- TeSe$_2$ in C2, #5, neutral selenium vacancy, 24-atom simulation cell: HSE06+D3(BJ) calculated largest eigenvalue gap in the neighborhood of the Fermi level 0.915 eV, calculated HOMO-LUMO gap 0.915 eV